Computed values

BaNb7O9(001) (P4/mmm)/Mo2N(001) (I41/amd) interface, fit 2 by r2SCAN+rVV10 => work per unit area to separate the interface into two free surfaces 1.57 J/m2, shortest distance across the interface 2.28 Å, work function of BaNb7O9 minus that of Mo2N -0.576 eV
IrV on amorphous Al2O3 by r2SCAN meta-GGA (remark: a learned potential made the glass; this method failed a lab check: effective work function on HfO₂) => EWF 4.24 eV
ZnSnF6(01-12) (R-3)/GaN(11-20) (P63mc) interface by r2SCAN+rVV10 => work per unit area to separate the interface into two free surfaces 1.66 J/m2, shortest distance across the interface 1.87 Å, interfacial dipole shift 2.77 eV
Ta4OsC3 (tantalum osmium carbide) [P63/mmc, hexagonal] by r2SCAN meta-GGA => net spin moment 0.00 μB/atom
Ta(110) (Im-3m)/TaAs2(20-1) (C2/m) interface by r2SCAN+rVV10 => work per unit area to separate the interface into two free surfaces 4.66 J/m2, shortest distance across the interface 2.60 Å, work function of Ta minus that of TaAs2 -0.223 eV
Au(111) on top of YF3(010) (β-YF3 structure) by r2SCAN+rVV10 with HSE06 band edges => ΦBn 4.51 eV
W2ReC3 (tungsten rhenium carbide) [P-6m2, hexagonal] by r2SCAN meta-GGA => first-step mass gain due to Ni uptake 3.3 %
Mo(110) on top of In2O3(110) (bixbyite structure) by r2SCAN+rVV10 with HSE06 band edges => ΦBn -0.493 eV
NdScO3(100) (Pnma)/CdTe(110) (F-43m) interface by r2SCAN+rVV10 => work per unit area to separate the interface into two free surfaces 0.500 J/m2, shortest distance across the interface 2.21 Å, interfacial dipole shift -0.650 eV
KF(100) (Fm-3m)/RbCl(100) (Fm-3m) interface by r2SCAN+rVV10 => work per unit area to separate the interface into two free surfaces 0.224 J/m2, shortest distance across the interface 2.96 Å, interfacial dipole shift -0.151 eV
V2AlC(0001) (P63/mmc)/BN(0001) (P63/mmc) interface, fit 2 by r2SCAN+rVV10 => shortest distance across the interface 2.13 Å, interfacial dipole shift 1.84 eV
Ru(0001) (P63/mmc)/SrTe(100) (Fm-3m) stack by r2SCAN+rVV10 with HSE06 band edges (remark: this method failed a lab check: a barrier's change between two metals on one substrate) => ΦBn 0.400 eV, ΦBp 1.80 eV
HfO2(110) (Fm-3m)/Ta2O5(100) (C2/c) interface by r2SCAN+rVV10 => work per unit area to separate the interface into two free surfaces 2.40 J/m2, shortest distance across the interface 1.97 Å, interfacial dipole shift -2.79 eV
Zn/Ga2AsSb(110) by r2SCAN with HSE06 band edges (remark: this method failed a lab check: a barrier's change between two contacts on one III–V crystal; this method failed a lab check: a barrier's change between two nitrides or other such compounds on Si or Ge) => ΦBn 0.128 eV, ΦBp 0.283 eV
junction between In0.1875Ga0.8125As0.625Sb0.375 and GaAs0.4375Sb0.5625 grown on InP(001) by HSE06 + spin-orbit coupling => CBO (GaAs0.4375Sb0.5625 − In0.1875Ga0.8125As0.625Sb0.375) 0.224 eV, VBO (In0.1875Ga0.8125As0.625Sb0.375 − GaAs0.4375Sb0.5625) -0.0834 eV, calculated Eg(In0.1875Ga0.8125As0.625Sb0.375) 0.552 eV, calculated Eg(GaAs0.4375Sb0.5625) 0.693 eV
NaF(100) (Fm-3m)/RbLaSe2(10-14) (R-3m) interface by r2SCAN+rVV10 => work per unit area to separate the interface into two free surfaces 0.385 J/m2, shortest distance across the interface 2.54 Å, interfacial dipole shift -1.06 eV
Fm-3m CaF2(110) on Pna21 ZnSiN2(010) by r2SCAN+rVV10 => work per unit area to separate the interface into two free surfaces 1.11 J/m2, shortest distance across the interface 1.66 Å, interfacial dipole shift -2.14 eV
Fm-3m Au(111) on P-3m1 CaI2(0001) by r2SCAN+rVV10 => shortest distance across the interface 3.36 Å, interfacial dipole shift 0.880 eV
KMgF3(110) (Pm-3m)/Ga2AsP(100) (P-4m2) [zincblende (110)] heterostructure, fit 2 by r2SCAN+rVV10 with HSE06 band edges => VBO (KMgF3 − Ga2AsP) -6.60 eV, CBO (KMgF3 − Ga2AsP) 1.44 eV
junction between SrZr0.5Hf0.5O3 and PbSnO3 grown on Sr0.5Pb0.5SnO3(001) by a dielectric-dependent hybrid + spin-orbit coupling (remark: this method failed a lab check: barrier for electrons) => CBO (PbSnO3 − SrZr0.5Hf0.5O3) -2.09 eV
junction between GaAs and Si0.125Ge0.875 grown on GaAs(110) by HSE06 + spin-orbit coupling => VBO (GaAs − Si0.125Ge0.875) -0.502 eV, calculated Eg(GaAs) 1.30 eV, calculated Eg(Si0.125Ge0.875) 0.764 eV
F-43m ZnTe(110) on P-4m2 InGaAs2(100) [zincblende (110)] by r2SCAN+rVV10 => work per unit area to separate the interface into two free surfaces 1.18 J/m2, shortest distance across the interface 2.40 Å, interfacial dipole shift -0.103 eV
Ir(100) (Fm-3m)/YGe3(010) (Cmcm) interface, fit 2 by r2SCAN+rVV10 => shortest distance across the interface 2.53 Å, work function of Ir minus that of YGe3 0.611 eV
K2SiF6(110) (Fm-3m)/YF3(010) (Pnma) heterostructure by r2SCAN+rVV10 with HSE06 band edges => VBO (K2SiF6 − YF3) -0.148 eV, CBO (K2SiF6 − YF3) -0.260 eV